Simulation summary

Within SCAN, Sr4Zr2SnPbO12 in P4/m (remark: doubtful: it includes the strain energy of another functional's geometry) is found to have an E_mix (ref. Sr2ZrSnO6 and Sr2ZrPbO6, both P4/mbm) of 1.939 meV atom⁻¹.